First-principles data

## LiBaCa9Al (space group I-4m2)
r2SCAN results
formation energy: -0.02 eV per atom

## CaFeO2(OH) (space group P-3m1)
r²SCAN+rVV10 results
magnetic moment: 0.00 μB per atom

## ScPaF8 (space group P-42c)
r²SCAN+rVV10 results
formation energy: -4.13 eV per atom

## LiV3(BO3)2(CO3)2 (space group P-1)
r2SCAN results
magnetic moment: 0.30 μB per atom

## NbReO4Cl4 (space group Cm)
HSE06+D3 results
formation energy: -1.50 eV per atom

## MgZnTe$_{2}$ (space group #122)
HSEsol results
formation energy: -0.79 eV per atom

## Sr$_{3}$Bi$_{2}$Fe$_{2}$O$_{9}$ (space group #44)
r²SCAN+U results
formation energy: -2.15 eV per atom

## GdAu$_{6}$Si$_{2}$ (space group #139)
PBE results
bulk modulus: 118 GPa